First-principles data

* hexagonal Hf3Ti3Ge2Si [No. 189], (10-10) surface, 18.1 Å thick layer: vdW-DF3-opt2 (remark: doubtful: it includes the strain energy of another functional's geometry) surface energy 2.4 J m⁻²
* Pd-Cu compound Pd3Cu, (0001)-cut slab, ~9 Å thick: AM05 work function Φ 5.2 eV
* monoclinic Al4NAsBiSb [No. 6]: optPBE-vdW (remark: doubtful: it includes the strain energy of another functional's geometry) formation energy per atom -0.3 eV atom⁻¹
* tetragonal Si5CGe4 [No. 82], neutral Si-on-Ge antisite defect (Si_Ge), 40-atom supercell: evGW0@PBEsol computed maximum bandgap in the neighbourhood of the Fermi energy 0.954 eV, computed E_gap (HOMO-LUMO) 0.954 eV
* Nb4O5 [P42/nmc], Cu substituting for Nb, 1 in 16: HSE03 electronic density of states near the Fermi level (within about 0.4 eV) 0.214 states/eV per atom
* orthorhombic sodium copper zirconium telluride (NaCuZrTe3) [No. 62], (001) surface, 10.8 Å thick layer: DFT-r2SCAN surface energy 0.3 J m⁻²
* MAX-phase Hf2AlC, (11-20) surface, 8.1 Å thick layer: HSEsol computed Eg 0.0 eV
* tetragonal Zn-Al compound ZnAl [No. 129], neutral Al vacancy defect (Vac_Al), 32-atom host supercell, Zn-rich regime: MACE-MPA-0 (machine-learned potential) formation enthalpy 0.5 eV
* rhombohedral Co-Pt-Ni compound CoPt2Ni [No. 166], (11-20) surface, 4.0 Å thick layer: DFT-r2SCAN work function Φ 4.6 eV
* tetragonal Cs2MoOCl5 [No. 107], (100) surface, 3.6 Å thick layer: DFT-HSE06 net spin moment 0.1 μB/atom
* Y-Ni-Cu compound YNi2Cu4, (101)-cut slab, roughly 8 angstroms thick, using the ordered phase's crystallographic axes: DFT-HSE06 computed Eg 0.0 eV
* La6BiSb3Te2 [P-1], Y substituting for La (next to 1 Bi, 3 Sb and 2 Te), 1 in 18: DFT-r2SCAN energy of substitution 0.5 eV